ordered NaIn0.75Ga0.25O2 [R-3m] was studied in r2SCAN + SOC, where its energy separation of the spin-split valence bands equals 0.00 meV, its valence-band spin-splitting coefficient α equals 0.00 eV Å, its spin-splitting energy ΔE (CB) equals 0.00 meV and its coefficient α of the linear-in-k spin splitting in the conduction band equals 0.00 eV Å.

Within r2SCAN + SOC, Ag5Cl2F3 [C2/m] is found to have an energy separation of the spin-split valence bands of 0.00 meV, a valence-band spin-splitting coefficient α of 0.00 eV Å, a spin-splitting energy ΔE (CB) of 0.00 meV and a coefficient α of the linear-in-k spin splitting in the conduction band of 0.00 eV Å.

C10H6BrN3S [P-1] was studied in r2SCAN + SOC, where its energy separation of the spin-split valence bands equals 0.00 meV, its valence-band spin-splitting coefficient α equals 0.00 eV Å, its spin-splitting energy ΔE (CB) equals 0.00 meV and its coefficient α of the linear-in-k spin splitting in the conduction band equals 0.00 eV Å.

RuSSe [P213] was studied in r2SCAN + SOC, where its energy separation of the spin-split valence bands equals 31 meV and its spin-splitting energy ΔE (CB) equals 0.00 meV.

BaO6PbSi2 [Cmcm] was studied in r2SCAN + SOC, where its energy separation of the spin-split valence bands equals 0.00 meV, its valence-band spin-splitting coefficient α equals 0.00 eV Å, its spin-splitting energy ΔE (CB) equals 0.00 meV and its coefficient α of the linear-in-k spin splitting in the conduction band equals 0.00 eV Å.

Li2Hg2TeO6 [C2/m] was studied in r2SCAN + SOC, where its energy separation of the spin-split valence bands equals 0.00 meV, its valence-band spin-splitting coefficient α equals 0.00 eV Å, its spin-splitting energy ΔE (CB) equals 0.00 meV and its coefficient α of the linear-in-k spin splitting in the conduction band equals 0.00 eV Å.

Within r2SCAN + SOC, Rb2PtS2 [Cmc21] is found to have an energy separation of the spin-split valence bands of 7 meV, a valence-band spin-splitting coefficient α of 0.08 eV Å and a spin-splitting energy ΔE (CB) of 9 meV.

BaAu2SiTe4 [I222] was studied in r2SCAN + SOC, where its energy separation of the spin-split valence bands equals 28 meV, its valence-band spin-splitting coefficient α equals 0.52 eV Å, its spin-splitting energy ΔE (CB) equals 3 meV and its coefficient α of the linear-in-k spin splitting in the conduction band equals 0.13 eV Å.

Within r2SCAN + SOC, Br6Se4Sr [P-1] is found to have an energy separation of the spin-split valence bands of 0.00 meV, a valence-band spin-splitting coefficient α of 0.00 eV Å, a spin-splitting energy ΔE (CB) of 0.00 meV and a coefficient α of the linear-in-k spin splitting in the conduction band of 0.00 eV Å.

Within r2SCAN + SOC, NOPTh2 [P3m1] is found to have an energy separation of the spin-split valence bands of 0.00 meV and a spin-splitting energy ΔE (CB) of 0.00 meV.

NbBO4 [I41/amd] was studied in r2SCAN + SOC, where its energy separation of the spin-split valence bands equals 0.00 meV, its valence-band spin-splitting coefficient α equals 0.00 eV Å, its spin-splitting energy ΔE (CB) equals 0.00 meV and its coefficient α of the linear-in-k spin splitting in the conduction band equals 0.00 eV Å.

Zn2B2O5 [P-1] was studied in r2SCAN + SOC, where its energy separation of the spin-split valence bands equals 0.00 meV, its valence-band spin-splitting coefficient α equals 0.00 eV Å, its spin-splitting energy ΔE (CB) equals 0.00 meV and its coefficient α of the linear-in-k spin splitting in the conduction band equals 0.00 eV Å.

Hf2N2O [P1] was studied in r2SCAN + SOC, where its energy separation of the spin-split valence bands equals 26 meV, its spin-splitting energy ΔE (CB) equals 0.00 meV and its coefficient α of the linear-in-k spin splitting in the conduction band equals 0.08 eV Å.

NaRhP2O7 [P21] was studied in r2SCAN + SOC, where its energy separation of the spin-split valence bands equals 0.00 meV, its valence-band spin-splitting coefficient α equals 0.06 eV Å and its spin-splitting energy ΔE (CB) equals 9 meV.

C12H8O10P2W2 [P-1] was studied in r2SCAN + SOC, where its energy separation of the spin-split valence bands equals 0.00 meV, its valence-band spin-splitting coefficient α equals 0.00 eV Å, its spin-splitting energy ΔE (CB) equals 0.00 meV and its coefficient α of the linear-in-k spin splitting in the conduction band equals 0.00 eV Å.

RaZnOS [Cmcm] was studied in r2SCAN + SOC, where its energy separation of the spin-split valence bands equals 0.00 meV, its valence-band spin-splitting coefficient α equals 0.00 eV Å, its spin-splitting energy ΔE (CB) equals 0.00 meV and its coefficient α of the linear-in-k spin splitting in the conduction band equals 0.00 eV Å.

NaO6SbW [Imma] was studied in r2SCAN + SOC, where its energy separation of the spin-split valence bands equals 0.00 meV, its valence-band spin-splitting coefficient α equals 0.00 eV Å, its spin-splitting energy ΔE (CB) equals 0.00 meV and its coefficient α of the linear-in-k spin splitting in the conduction band equals 0.00 eV Å.

InP2Rb3 [P-1] was studied in r2SCAN + SOC, where its energy separation of the spin-split valence bands equals 0.00 meV, its valence-band spin-splitting coefficient α equals 0.00 eV Å, its spin-splitting energy ΔE (CB) equals 0.00 meV and its coefficient α of the linear-in-k spin splitting in the conduction band equals 0.00 eV Å.

Ca2ZnWO6 [C2/m] was studied in r2SCAN + SOC, where its energy separation of the spin-split valence bands equals 0.00 meV, its valence-band spin-splitting coefficient α equals 0.00 eV Å, its spin-splitting energy ΔE (CB) equals 0.00 meV and its coefficient α of the linear-in-k spin splitting in the conduction band equals 0.00 eV Å.

CdO6Sr2U [P21/c] was studied in r2SCAN + SOC, where its energy separation of the spin-split valence bands equals 0.00 meV, its valence-band spin-splitting coefficient α equals 0.00 eV Å, its spin-splitting energy ΔE (CB) equals 0.00 meV and its coefficient α of the linear-in-k spin splitting in the conduction band equals 0.00 eV Å.

Within r2SCAN + SOC, cristobalite-type phosphorus oxynitride [I212121] is found to have an energy separation of the spin-split valence bands of 0.00 meV and a spin-splitting energy ΔE (CB) of 0.00 meV.

BaMgO8S2 [R-3] was studied in r2SCAN + SOC, where its energy separation of the spin-split valence bands equals 0.00 meV, its valence-band spin-splitting coefficient α equals 0.00 eV Å, its spin-splitting energy ΔE (CB) equals 0.00 meV and its coefficient α of the linear-in-k spin splitting in the conduction band equals 0.00 eV Å.

Within r2SCAN + SOC, C9H13ClN2O5 [P-1] is found to have an energy separation of the spin-split valence bands of 0.00 meV, a valence-band spin-splitting coefficient α of 0.00 eV Å, a spin-splitting energy ΔE (CB) of 0.00 meV and a coefficient α of the linear-in-k spin splitting in the conduction band of 0.00 eV Å.

AsF6Fr2Na [Fm-3m] was studied in r2SCAN + SOC, where its energy separation of the spin-split valence bands equals 0.00 meV, its valence-band spin-splitting coefficient α equals 0.00 eV Å, its spin-splitting energy ΔE (CB) equals 0.00 meV and its coefficient α of the linear-in-k spin splitting in the conduction band equals 0.00 eV Å.

perovskite lanthanum rhodate was studied in r2SCAN + SOC, where its energy separation of the spin-split valence bands equals 0.00 meV, its valence-band spin-splitting coefficient α equals 0.00 eV Å, its spin-splitting energy ΔE (CB) equals 0.00 meV and its coefficient α of the linear-in-k spin splitting in the conduction band equals 0.00 eV Å.

Within r2SCAN + SOC, C5H3NO5 [C2/c] is found to have an energy separation of the spin-split valence bands of 0.00 meV, a valence-band spin-splitting coefficient α of 0.00 eV Å, a spin-splitting energy ΔE (CB) of 0.00 meV and a coefficient α of the linear-in-k spin splitting in the conduction band of 0.00 eV Å.

Within r2SCAN + SOC, C13H15ClO7 [P1] is found to have an energy separation of the spin-split valence bands of 0.00 meV and a spin-splitting energy ΔE (CB) of 0.00 meV.

Within r2SCAN + SOC, CsF3Li2 [Cmcm] is found to have an energy separation of the spin-split valence bands of 0.00 meV, a valence-band spin-splitting coefficient α of 0.00 eV Å, a spin-splitting energy ΔE (CB) of 0.00 meV and a coefficient α of the linear-in-k spin splitting in the conduction band of 0.00 eV Å.

Within r2SCAN + SOC, Cs3F5Mg [I4/mcm] is found to have an energy separation of the spin-split valence bands of 0.00 meV, a valence-band spin-splitting coefficient α of 0.00 eV Å, a spin-splitting energy ΔE (CB) of 0.00 meV and a coefficient α of the linear-in-k spin splitting in the conduction band of 0.00 eV Å.

Within r2SCAN + SOC, BiINa2O6 [P21/c] is found to have an energy separation of the spin-split valence bands of 0.00 meV, a valence-band spin-splitting coefficient α of 0.00 eV Å, a spin-splitting energy ΔE (CB) of 0.00 meV and a coefficient α of the linear-in-k spin splitting in the conduction band of 0.00 eV Å.

Ni2W(CN)8 [I4/mcm] was studied in r2SCAN + SOC, where its energy separation of the spin-split valence bands equals 0.00 meV, its valence-band spin-splitting coefficient α equals 0.00 eV Å, its spin-splitting energy ΔE (CB) equals 0.00 meV and its coefficient α of the linear-in-k spin splitting in the conduction band equals 0.00 eV Å.

Within r2SCAN + SOC, C2H11N2O4P [P21/c] is found to have an energy separation of the spin-split valence bands of 0.00 meV, a valence-band spin-splitting coefficient α of 0.00 eV Å, a spin-splitting energy ΔE (CB) of 0.00 meV and a coefficient α of the linear-in-k spin splitting in the conduction band of 0.00 eV Å.